Simulation summary

Compound; Symmetry; Theory; Result
EuSc(BO3)2; R-3; r2SCAN meta-GGA; "unsigned quadrupole coupling constant (QCC) of B 2.68 MHz; highest B NQR frequency 1.34 MHz; oxygen electric field gradient (V_zz) -5.36 ×10²¹ V/m²; EFG asymmetry (O) 0.89; unsigned quadrupole coupling constant (QCC) of O 3.32 MHz; highest O NQR frequency 0.894 MHz"
ordered Cs0.5Li0.5AcS2; Cmcm, no. 63; r2SCAN+rVV10; "average QTAIM charge of Cs 0.80 e; average QTAIM charge of Li 0.88 e; average QTAIM charge of Ac 2.06 e; average QTAIM charge of S -1.45 e"
Ba5Rh2Au; I4/mcm, no. 140; r2SCAN meta-GGA; "plasma frequency ω_p 2.10 eV; √⟨v_F²⟩ 2.61 ×10⁵ m/s; figure of merit ρ_0λ 32.5 ×10⁻¹⁶ Ω m²; lowest Drude plasma frequency 2.00 eV; Drude plasma energy (maximum over directions) 2.28 eV; resistivity–mean free path product along the best axis 29.8 ×10⁻¹⁶ Ω m²"
MnTi3Te6; R-3, no. 148; r2SCAN meta-GGA; "per-atom electron population of the occupied Mn(3d) states 5.5; occupied Mn 3d band centre relative to E_F -3.60 eV; per-atom electron population of the occupied Ti(3d) states 2.8; occupied Ti 3d band centre relative to E_F -2.19 eV; per-atom electron population of the occupied Te(5s) states 1.8; occupied Te 5s band centre relative to E_F -11.49 eV"